DFT results

Task: estimate the DFT-r2SCAN result for Zr2RuRh in P4/mmm.
Answer: free-carrier plasma frequency 5.58 eV, rms Fermi velocity ⟨v_F²⟩^(1/2) 5.18 ×10⁵ m/s, ρ_0λ product 8.70 ×10⁻¹⁶ Ω m², ħω_p,min 5.54 eV, maximum Drude plasma frequency 5.66 eV and ρ × λ (best axis) 8.43 ×10⁻¹⁶ Ω m²

Task: estimate the DFT-r2SCAN result for Zn8Ga2Al in C2/m.
Answer: orbital-resolved DOS at E_F for Zn 3d (eV⁻¹ per Zn atom) 0.009, orbital-resolved DOS at E_F for Ga 4s (eV⁻¹ per Ga atom) 0.067, orbital-resolved DOS at E_F for Ga 4p (eV⁻¹ per Ga atom) 0.33 and orbital-resolved DOS at E_F for Al 3p (eV⁻¹ per Al atom) 0.31

Task: estimate the r²SCAN+U result for CaLa2Mn3O9 in P-3c1.
Answer: total magnetic moment per atom 0.73 μ_B/atom

Task: estimate the r²SCAN+rVV10 result for C6H9N15O4 in P-1.
Answer: E_f -0.03 eV/atom

Task: estimate the DFT-r2SCAN result for Ba12PdAu6 in R-3.
Answer: DOS at the Fermi level 0.79 per eV per atom

Q: What does DFT-r2SCAN give for Ag5As in Amm2?
A: The 4d orbital population per Ag atom (occupied states) is 9.9, the silver 4d band centre (filled states only, Fermi level at zero) is -4.81 eV, the 4s orbital population per As atom (occupied states) is 1.9, the arsenic 4s band centre (filled states only, Fermi level at zero) is -10.66 eV, the 4p orbital population per As atom (occupied states) is 3.7 and the arsenic 4p band centre (filled states only, Fermi level at zero) is -3.58 eV.

Q: What does DFT-r2SCAN give for Ag3Au4In2 in C2/m?
A: The shortest Ag–Ag distance is 2.90 Å, the nearest-neighbour bond length d(Ag–Au) is 2.91 Å, the shortest Au–Au distance is 2.91 Å and the nearest-neighbour bond length d(Au–In) is 2.92 Å.

Task: estimate the DFT-r2SCAN result for rock-salt YP in Fm-3m.
Answer: DOS at the Fermi level 0.073 per eV per atom

Q: What does DFT-r2SCAN give for Sc2MgTiC in P4/mmm?
A: The L* value is 74, the CIELAB red-green coordinate a* is 3, the CIE 1976 b* coordinate is -2 and the CIELAB chroma is 3.

Task: estimate the DFT-r2SCAN result for Ra(HF2)2 in Fddd.
Answer: E_g (r2SCAN, no SOC) 7.60 eV

Q: What does DFT-r2SCAN give for SrPdAu11 in C2/m?
A: The shear modulus μ is 23.5 GPa, the elastic modulus is 66.4 GPa, the ν is 0.41, the mass density is 15.7 g cm⁻³, the hydrostatic bulk modulus is 122 GPa and the universal elastic anisotropy (A_U) is 1.0.

Task: estimate the r²SCAN+U result for CaAg2CoF6 in P21/c.
Answer: nearest-neighbour bond length d(Co–F) 2.04 Å, nearest-neighbour bond length d(Ca–F) 2.24 Å and nearest-neighbour bond length d(Ag–F) 2.40 Å

Q: What does r²SCAN+rVV10 give for C14H8Cl2N2O4 in P-1?
A: The calculated VBM–CBM gap is 1.40 eV.

Q: What does r²SCAN+rVV10 give for Rb2YBiS4 in P2/m?
A: The energy separation between the two highest valence bands is 0.56 eV.

Q: What does DFT-r2SCAN give for LaY5Ag4 in P4/mmm (remark: metallic, and in good metals electrons carry most of the heat)?
A: The B/G is 2.04, the v_l is 3.75 km s⁻¹, the transverse acoustic velocity is 2.04 km s⁻¹, the mean sound velocity v_m is 2.28 km s⁻¹, the T_Debye is 228 K and the κ_ph,min is 0.49 W/(m·K).

Q: What does r²SCAN+rVV10 shifted to the HSE06 gap give for In2NpBr4F2 in C2/m?
A: The calculated E_onset − E_g is 0.10 eV, the lowest photon energy with direct absorption coefficient α_dir ≥ 10 μm⁻¹ is 4.16 eV, the α_direct at λ = 589 nm is 0.00 per μm and the photovoltaic efficiency limit of a 0.5 μm film from direct optical transitions is 13.1 %.

Q: What does DFT-r2SCAN give for La4AuGa3 in Pmm2?
A: The small-sphere absorption in water over the 400–700 nm range is 22 μm²/μm³ and the small-sphere absorption in water over the 700–1350 nm range is 6.1 μm²/μm³.

Q: What does r²SCAN+rVV10 give for CaMgSb2 in Pnma?
A: The nearest-neighbour bond length d(Mg–Sb) is 2.87 Å, the shortest Sb–Sb distance is 2.92 Å and the nearest-neighbour bond length d(Ca–Sb) is 3.26 Å.

Task: estimate the DFT-r2SCAN result for MgP2 in Cmce.
Answer: calculated VBM–CBM gap 0.98 eV

Q: What does DFT-r2SCAN give for ZrCo4Ga3 in R-3m?
A: The elastic tensor component C11 is 278 GPa, the elastic tensor component C12 is 99.4 GPa, the elastic tensor component C13 is 110 GPa, the elastic tensor component C33 is 254 GPa, the elastic tensor component C44 is 72.0 GPa and the elastic tensor component C14 is -11.8 GPa.

Task: estimate the DFT-r2SCAN result for Ba3Au4In7 in C2/m.
Answer: calculated band gap with SOC 0.00 eV

Task: estimate the DFT-r2SCAN result for Ba2InGe2 in P4/mbm.
Answer: small-sphere absorption in water over the 400–700 nm range 18 μm²/μm³ and small-sphere absorption in water over the 700–1350 nm range 6.6 μm²/μm³

Q: What does DFT-r2SCAN give for SrAgAl3 in I4mm?
A: The calculated VBM–CBM gap is 0.00 eV.

Q: What does DFT-HSE06 give for Ba2SnS5 in P21/c?
A: The calculated VBM–CBM gap is 3.00 eV.
Experimentally, Ba2SnS5 (orthorhombic) has a band gap of 2.38 eV.

Task: estimate the DFT-r2SCAN result for Y2Pt4In3Sn in P-4m2.
Answer: reflectance at a wavelength of 450 nm 46 %, reflectance at a wavelength of 550 nm 47 %, reflectance at a wavelength of 633 nm 55 % and reflectance at a wavelength of 650 nm 57 %

Q: What does r²SCAN+U+rVV10 give for NiC4O4·6H2O in P21/c?
A: The effective mass of electrons along the crystallographic b axis is 2.4 m0, the m_e* at 2° from the ab-plane normal is 2.7 m0 and the electron mass 2° off the a-axis is 17 m0.

Q: What does DFT-r2SCAN give for Sr5MgZn4 in P4/mmm?
A: The ε_2^inter(3 eV) is 4.2 and the ε_2^inter(5 eV) is 3.7.

Task: estimate the DFT-r2SCAN result for MgTi4Se8 in C2/m.
Answer: E_f -1.35 eV/atom

Q: What does DFT-r2SCAN give for Zr2WIn in P4/mmm?
A: The ρλ product along the least favorable axis is 22.5 ×10⁻¹⁶ Ω m².

Task: estimate the DFT-r2SCAN result for Ca2NiRhSi2 in P-4m2.
Answer: L* value 76, CIELAB red-green coordinate a* -4, CIE 1976 b* coordinate 11 and CIELAB chroma 12

Task: estimate the DFT-r2SCAN result for ZrNiZnAl in F-43m.
Answer: L* value 71, CIELAB red-green coordinate a* 7, CIE 1976 b* coordinate -6 and CIELAB chroma 10

Q: What does r²SCAN+U+rVV10 give for Rb2TlTiCl6 in Pmmn?
A: The net magnetization is 0.036 T.